DFT results

[r²SCAN+rVV10] orthorhombic LaNd₂Ir [Pnma]: volume = 30.0 Å³/atom